DFT results

## LaScO3(100)/CuInS2(110)
r2SCAN+rVV10 results
work of separation: 1.08 J/m²
shortest distance across: 2.18 Å
interface dipole: -0.70 eV